Within r²SCAN, Sr₂Rh₃CuSn₄ in P-4m2, tetragonal is found to have an average atomic basin volume of strontium from Bader analysis of 19.1 Å^3, an average atomic basin volume of rhodium from Bader analysis of 24.4 Å^3, an average atomic basin volume of copper from Bader analysis of 17.7 Å^3 and an average atomic basin volume of tin from Bader analysis of 23.5 Å^3.
Ni₂Pd₄Cu₃ in C2/m, monoclinic was studied in r²SCAN, where its average atomic basin volume of nickel from Bader analysis equals 11.4 Å^3, its average atomic basin volume of palladium from Bader analysis equals 15.2 Å^3 and its average atomic basin volume of copper from Bader analysis equals 11.2 Å^3.
Y₃MgAl₂ in P-3m1, trigonal was studied in r²SCAN, where its average atomic basin volume of yttrium from Bader analysis equals 19.1 Å^3, its average atomic basin volume of magnesium from Bader analysis equals 15.1 Å^3 and its average atomic basin volume of aluminum from Bader analysis equals 37.2 Å^3.
MgTa₅Ru₆ in Immm, orthorhombic was studied in r²SCAN, where its average atomic basin volume of magnesium from Bader analysis equals 4.9 Å^3, its average atomic basin volume of tantalum from Bader analysis equals 13.5 Å^3 and its average atomic basin volume of ruthenium from Bader analysis equals 18.9 Å^3.
NaPu₅Cl₁₂ in C2/m, monoclinic was studied in r²SCAN+rVV10, where its average atomic basin volume of sodium from Bader analysis equals 10.6 Å^3, its average atomic basin volume of plutonium from Bader analysis equals 23.2 Å^3 and its average atomic basin volume of chlorine from Bader analysis equals 28.5 Å^3.
Within r²SCAN, La₂MgPt₄Si₃ in P-4m2, tetragonal is found to have an average atomic basin volume of lanthanum from Bader analysis of 20.5 Å^3, an average atomic basin volume of magnesium from Bader analysis of 5.6 Å^3, an average atomic basin volume of platinum from Bader analysis of 25.0 Å^3 and an average atomic basin volume of silicon from Bader analysis of 13.8 Å^3.
CuFeO in P4/nmm, tetragonal was studied in r²SCAN, where its average atomic basin volume of copper from Bader analysis equals 11.8 Å^3, its average atomic basin volume of iron from Bader analysis equals 9.1 Å^3 and its average atomic basin volume of oxygen from Bader analysis equals 10.0 Å^3.
HfNb₂Au₆ in R-3m, rhombohedral was studied in r²SCAN, where its average atomic basin volume of hafnium from Bader analysis equals 13.6 Å^3, its average atomic basin volume of niobium from Bader analysis equals 14.5 Å^3 and its average atomic basin volume of gold from Bader analysis equals 19.2 Å^3.